Computed values

At the DD-r2SCANH with spin-orbit coupling level, Al₁₂LaSrBaLi₄CsN₁₆ (I4̄, tetragonal) shows a DD-r2SCANH minimum direct gap minus fundamental gap of 0.09 eV.